Calculated properties

zircon-type ZrSiO4, vacancy–F defect pair (V_O–F_O), charge -2, spin 1/2, about Cs symmetry, nucleus: Zr with 7 O at 2.23 to 2.79 Å and 1 Si at 2.52 Å, with the most spin by HSE06 hybrid DFT (remark: hardly checked against measurements for such a metal; the orbital term is left out, and may be large; the isotropic part lacks core polarization) => axial hyperfine parameter b of ⁹¹Zr (defined by A∥ = a + 2b) 16.8 MHz
monoclinic ZrO2 (space group P21/c), Se on O's site, charge -1, spin 1/2, on the O site with 3 Zr at a mean 2.09 Å, about C1 symmetry, nucleus: Zr with 7 O at 2.06 to 2.31 Å, 5.59 Å from the atom with the most spin by HSE06 hybrid DFT (remark: hardly checked against measurements for such a metal; the orbital term is left out, and may be large; the isotropic part lacks core polarization) => axial hyperfine parameter b of ⁹¹Zr (defined by A∥ = a + 2b) 0.28 MHz